Computed values

tetragonal CdInGaTe₄ (I-4, tetragonal) by HSE06+D3 -> theoretical band-gap energy 1.89 eV
CsAgSe (I4/m) by HSE06 hybrid DFT -> theoretical band-gap energy 2.43 eV
cubic SmAg₂In (Fm-3m, cubic) by r2SCAN meta-GGA (remark: 4f levels left out) -> theoretical band-gap energy 0.00 eV
K2TlLa3Se6 (C2/m) by DD-r²SCANH with spin-orbit coupling -> theoretical band-gap energy 3.22 eV
Cs2KScBr6 (P21/c) by r²SCAN+rVV10 -> theoretical band-gap energy 3.77 eV
rhombohedral K₃As₂F₉ (R32, rhombohedral) by HSE06 hybrid DFT -> theoretical band-gap energy 6.24 eV
tetragonal Ag₅(PO₄)Se (P4/nmm, tetragonal) by GW (G0W0 from r²SCAN) -> theoretical band-gap energy 1.53 eV
α-MgSO₄ by GW (G0W0 from r²SCAN) -> theoretical band-gap energy 9.73 eV
RbLuHf2O6 (Pmc21) by r2SCAN meta-GGA -> theoretical band-gap energy 4.88 eV
monoclinic V₂WCl₇ (C2/m, monoclinic) by r²SCAN+U+rVV10 -> theoretical band-gap energy 2.58 eV
rhombohedral LiPdF₃ (R-3, rhombohedral) by r²SCAN+rVV10 -> theoretical band-gap energy 2.28 eV
tetragonal Ba₂PtO₂ (I4/m, tetragonal), no spin by HSE06 hybrid DFT -> theoretical band-gap energy 0.00 eV
RaCl2 (Fm-3m), no spin by rev-vdW-DF2 -> theoretical band-gap energy 4.94 eV
PtGe2 (Fm-3m) by r2SCAN meta-GGA -> theoretical band-gap energy 0.00 eV; vs experimental value: PtGe2 (Pnnm): band gap 0 eV (metallic, no gap)
rhombohedral MoSi₂N₄ (R3m, rhombohedral) by r2SCAN meta-GGA -> theoretical band-gap energy 1.80 eV; vs experimental value: MoSi2N4 (P-6m2): band gap 1.94 eV (film, 2D layer grown by CVD)
orthorhombic ordered Ba₀.₅Ca₀.₅Ga₂O₄ (Imm2, orthorhombic) by HSE06 hybrid DFT -> theoretical band-gap energy 4.93 eV